Computed values

crystal  system  functional  remark  result
low-cristobalite SiO2(101) (single-silanol coverage: 4.9 nm⁻²)  band of the Si-O stretch of OH bonded to Si and Zr (one mode per cell) at the reacting site after the step Zr-O-H* + HfCl4 → Zr-O-HfCl3* + HCl (earlier: ZrCl4 binds at O-H and loses Cl as HCl, then H2O replaces the grafted group's Cl with OH, releasing HCl (three times)), cell covering 1.6 square nanometres  GGA-PBEsol  such values missed their lab check in r2SCAN+rVV10; the product may have lower forms; less sure, as it couples to atoms that were held  harmonic normal-mode frequency 804 cm^-1
monoclinic HfO2  S_O–Ba_Hf center, charge +4, at a 3-fold site of O, C1 symmetry, local vibrational mode: the 2nd highest of 3, mainly a stretch of O-S  RPBE at r²SCAN's lattice  its lab check passed, but had no case like this  mode frequency (harmonic) 896 cm^-1
(0001) surface of β-Si3N4 bearing 6.0 NH2 and 6.0 NH per square nanometer  band of the twist of NH2 bonded to two Si (mixed with the Mo-N stretch of N bonded to Mo and Si; Si-N stretch of N bonded to Mo and Si; one mode per cell) at the reacting site after the step N-MoF5* + N2H4 → N-MoF4(NHNH2)* + HF (earlier: MoF6 binds at N-H and loses F as HF; one surface proton had also moved), cell covering 1.5 square nanometres  r²SCAN+rVV10  such values missed their lab check in r2SCAN+rVV10; the product may have lower forms  harmonic normal-mode frequency 1131 cm^-1
bare silicon (001) surface with a 2×1 reconstruction  band of the rock of SiH3 bonded to C (mixed with the bend of SiH bonded to C and two Si; the higher in wavenumber of 2 such; one mode per cell) at the reacting site after the step SiH4(g) → SiH3* + H* (at the two atoms of one dimer (bare Si and bare C)), cell covering 2.4 square nanometres  GGA-PBEsol  another conformer than in r2SCAN+rVV10; the product may have lower forms  harmonic normal-mode frequency 657 cm^-1
clean (0001) surface of ruthenium  band of the rock of CH3 bonded to N (mixed with the Hf-N stretch of N bonded to two C and Hf; skeletal bend at N bonded to two C and two Ru; the 4th highest in wavenumber of 4 such; 2 modes per cell) at the reacting site after the step Hf(NMe2)4 → Hf(NMe2)3* + NMe2*, cell covering 1.0 square nanometres  rev-vdW-DF2  such values missed their lab check in r2SCAN+rVV10; the product may have lower forms  intensity-weighted ⟨ν̃_harm⟩ 505 cm^-1